PET-OMAD-S (machine-learned potential) gives MgAg$_{7}$ (Fmmm) a bulk modulus of 100 GPa.
RPA@PBEsol predicts that CdNi$_{3}$ (Pmm2) (remark: doubtful: it includes the strain energy of another functional's geometry) has an energy of formation of 0.1 eV/atom.
r²SCAN gives ordered In$_{0.5}$Ga$_{0.5}$Bi (P$\bar{4}$m2) a density of states within about 0.2 eV of the Fermi level of 0.071 states/eV per atom, a shear modulus (Hill average) of 18.83 GPa, a Young's modulus (Hill average) of 48.68 GPa, an elastic constant C11 of 67.07 GPa, an elastic constant C12 of 19.60 GPa and an elastic constant C13 of 30.41 GPa.
HSE06 gives BaNaAs (P$\bar{6}$2m) a volume of 30 Å³/atom.
r²SCAN gives In$_{2}$Ca$_{3}$O$_{5}$Se (P4/mmm) a lowest optical phonon at the zone centre (negative if imaginary) of -172.0 cm⁻¹.
optPBE-vdW predicts that Bi (Pnma) (under 2 GPa pressure) has a mean Fermi velocity of 5.895 10⁵ m/s.
GAM predicts that Au$_{2}$Sr$_{2}$PAs (P$\bar{6}$m2) (+2.4% axial strain in the [11$\bar{2}$0] direction) has an energy relative to the unstrained cell of 3.758 meV/atom and a uniaxial stress, positive in tension of 2.075 GPa.
MACE-MPA-0+D3(BJ) (machine-learned potential) predicts that YAl2CNO (No. 166) has an elastic constant C44 of 114.3 GPa, a Poisson's ratio (Hill average) of 0.225, a longitudinal speed of sound in a polycrystal of 8.518 km/s, a transverse speed of sound in a polycrystal of 5.071 km/s and an elastic Debye temperature of 728.3 K.